Computed values

According to r²SCAN+rVV10, monolayer CuLaP2S6 in the CuInP2S6 structure (downward dipole, relaxed starting from a polar structure) (remark: another form is lower than the polar one) has a lattice constant of 6.288 Å. At the r²SCAN+rVV10 level, a bilayer of BiTeCl (Te-Bi-Cl from the bottom) on BiTeCl (Cl-Bi-Te from the bottom) sliding from AcB CbA to AcB AcB stacking (stacking order: bottom → top, anions: uppercase) (remark: not checked against measurements) shows a lattice parameter fixed to that of the isolated monolayer of 4.247 Å, an absolute electrostatic potential step across an isolated BiTeCl layer on this lattice of 0.980 V, an interlayer binding energy (in AcB AcB stacking) of 14.70 meV/Å², a sliding barrier (out of AcB AcB stacking) of 24.44 meV per unit cell, a sliding barrier per area (out of AcB AcB stacking) of 1.565 meV/Å² and a sliding barrier (out of AcB CbA stacking) of 15.55 meV per unit cell. At the optB86b-vdW level, a SnSSe (Se-Sn-S from the bottom) on ZrSe2 bilayer sliding from AbC AcB to AbC BaC stacking (stacking order: bottom → top, anions: uppercase, in-plane lattices: strained to match) (remark: not checked against measurements) shows a lattice constant of 3.757 Å, a change in the potential step ΔV = V(vacuum above) − V(vacuum below) of -137.1 mV and a switchable P_2D (half the absolute change in vertical dipole per area) of 0.607 pC/m. At the optB86b-vdW level, a 6-layer stack of BN in Ab Bc Ab Ca Bc Ca stacking (stacking order: bottom → top, anions: uppercase) (remark: not checked against measurements) shows a lattice parameter fixed to that of the isolated monolayer of 2.510 Å, a dipole potential step (upper vacuum relative to lower vacuum) of -153.4 mV and a vertical 2D polarization (up is positive) of -1.358 pC/m. According to rev-vdW-DF2, MoSSe bilayer sliding from AbA BcB to AbA CaC stacking, lower layer S-Mo-Se and upper layer Se-Mo-S from the bottom (compressive normal stress of 8 GPa across the layers, letters run bottom to top, capital letters denote anions) (remark: not checked against measurements) has a lattice parameter fixed to that of the isolated monolayer of 3.228 Å, a change in the potential step ΔV = V(vacuum above) − V(vacuum below) of 212.1 mV, a switchable P_2D (half the absolute change in vertical dipole per area) of 0.939 pC/m, a single-layer 2D elastic constant C11 of 126.2 N/m and a single-layer 2D elastic constant C12 of 28.2 N/m. At the optB86b-vdW level, an antiparallel bilayer of CdI2-type ZnBr2 on HfSe2 sliding from AbC AcB to AbC BaC stacking (sites lettered from the bottom, anions in capitals, strained to a common lattice) (remark: not checked against measurements) shows a lattice constant of 3.731 Å, a change in the potential step ΔV = V(vacuum above) − V(vacuum below) of -69.0 mV and a switchable P_2D (half the absolute change in vertical dipole per area) of 0.306 pC/m. At the optB86b-vdW level, a parallel bilayer of MgCl2 along the sliding pathway from AbC/AbC to AbC/BcA stacking (stacking order: bottom → top, anions: uppercase) (remark: not checked against measurements) shows a lattice parameter fixed to that of the isolated monolayer of 3.626 Å and a maximum restoring shear stress for interlayer sliding away from AbC AbC stacking of 216 MPa. At the optB86b-vdW level, a bilayer of GaSe-type Ga2SeTe (Se-Ga-Ga-Te from the bottom) sliding from AbbA BccB to AbbA CaaC stacking (stacking order: bottom → top, anions: uppercase) (remark: not checked against measurements) shows a lattice parameter fixed to that of the isolated monolayer of 3.935 Å, a change in the potential step ΔV = V(vacuum above) − V(vacuum below) of 61.1 mV and a switchable P_2D (half the absolute change in vertical dipole per area) of 0.271 pC/m. According to DFT (LDA), the PtSSe/ZrS2 heterobilayer (PtSSe on top, ordered S-Pt-Se from the bottom) under interlayer sliding from AbC AbC to AbC BcA stacking (stacking order: bottom → top, anions: uppercase, in-plane lattices: strained to match) (remark: not checked against measurements) has a lattice constant of 3.601 Å, a change in the potential step ΔV = V(vacuum above) − V(vacuum below) of 163.1 mV, a switchable P_2D (half the absolute change in vertical dipole per area) of 0.722 pC/m, an interlayer slip barrier from AbC AbC stacking of 55.33 meV per unit cell, an areal energy barrier to sliding, leaving the AbC AbC stacking configuration of 4.926 meV Å⁻² and a sliding barrier starting from the AbC BcA stacking configuration of 3.28 meV per unit cell. At the DFT (LDA) level, single-layer α-In2Se3-structured Ga2SeTe2 with atomic planes Te/Ga/Se/Ga/Te from the bottom up (polar starting point (bottom metal in tetrahedra, top metal in octahedra), relaxed) (remark: not checked against measurements; another form is lower than the polar one) shows a lattice constant of 3.976 Å, a thickness t between the top and bottom planes of atoms of 6.48 Å, a z_X,mid − (z_M1 + z_M2)/2 of 0.409 Å, a vertical 2D polarization (up is positive) of -8.13 pC/m and an electrostatic potential jump across the slab, top minus bottom vacuum of -0.918 V. According to rev-vdW-DF2, the HfSSe/HfS2 heterobilayer (HfSSe on top, ordered S-Hf-Se from the bottom) under interlayer sliding from AbC AbC to AbC BcA stacking (stacking order: bottom → top, anions: uppercase, in-plane lattices: strained to match) (remark: not checked against measurements) has a lattice constant of 3.645 Å, a change in the potential step ΔV = V(vacuum above) − V(vacuum below) of -5.2 mV and a switchable P_2D (half the absolute change in vertical dipole per area) of 0.023 pC/m. At the DFT (LDA) level, a pair of identically oriented GaSe monolayers undergoing interlayer slip from AbbA BccB to AbbA CaaC stacking (biaxial strain ε = +4%, site order: bottom to top, uppercase = anion) (remark: not checked against measurements) shows an in-plane lattice parameter a constrained to the monolayer value with the stated strain applied of 3.855 Å, a change in the potential step ΔV = V(vacuum above) − V(vacuum below) of 36.5 mV, a switchable P_2D (half the absolute change in vertical dipole per area) of 0.162 pC/m, a sliding activation barrier E_a of 20.15 meV per unit cell, an area-normalised energy barrier to interlayer sliding of 1.566 meV Å⁻² and a max. interlayer shear stress of 361 MPa. At the rev-vdW-DF2 level, a bilayer of GaSe-type GaInS2 (S-In-Ga-S from the bottom) on SnSe2 sliding from AbC AbbA to AbC BccB stacking (stacking order: bottom → top, anions: uppercase, in-plane lattices: strained to match) (remark: not checked against measurements) shows a lattice constant of 3.783 Å, a change in the potential step ΔV = V(vacuum above) − V(vacuum below) of 5.2 mV and a switchable P_2D (half the absolute change in vertical dipole per area) of 0.023 pC/m. At the DFT (PBEsol) level, monolayer AgGaP2S6 in the CuInP2S6 structure (relaxed from a polar initial structure) (remark: not checked against measurements; it has no polar well) shows a lattice constant of 6.006 Å, a thickness t between the top and bottom planes of atoms of 3.26 Å and an electrostatic potential jump across the slab, top minus bottom vacuum of 0.000 V. According to optB86b-vdW, a SnSSe (Se-Sn-S from the bottom) on HfSe2 bilayer sliding from AbC AcB to AbC BaC stacking (stacking order: bottom → top, anions: uppercase, in-plane lattices: strained to match) (remark: not checked against measurements) has a lattice constant of 3.739 Å, a change in the potential step ΔV = V(vacuum above) − V(vacuum below) of -111.3 mV and a switchable P_2D (half the absolute change in vertical dipole per area) of 0.493 pC/m. At the optB86b-vdW level, a WS2 multilayer of 6 layers in the AbA BcB AbA CaC AbA BcB stacking order (stacking order: bottom → top, anions: uppercase) (remark: not checked against measurements) shows a lattice parameter fixed to that of the isolated monolayer of 3.168 Å, a dipole potential step (upper vacuum relative to lower vacuum) of -57.3 mV and a vertical 2D polarization (up is positive) of -0.507 pC/m. According to r²SCAN+rVV10, a ZrSSe (Se-Zr-S from the bottom) on ZrS2 bilayer sliding from AbC AcB to AbC BaC stacking (stacking order: bottom → top, anions: uppercase, in-plane lattices: strained to match) (remark: not checked against measurements) has a lattice constant of 3.704 Å, an equi-biaxial in-plane strain ε_∥ in ZrS2 of 0.74 %, a biaxial strain in the ZrSSe layer (Se-Zr-S from the bottom) of -0.78 %, an absolute electrostatic potential step across an isolated ZrSSe layer on this lattice of 0.057 V, a change in the potential step ΔV = V(vacuum above) − V(vacuum below) of -96.4 mV and a switchable P_2D (half the absolute change in vertical dipole per area) of 0.427 pC/m.